Calculated properties

Within MVS, neutral S on the Au site in monoclinic K$_2$AuAsS$_4$ (space group P2$_1$/m) (32 atoms per supercell) is found to have a net spin moment of the cell of 1.007 μB and a largest spin moment on one atom of 0.301 μB.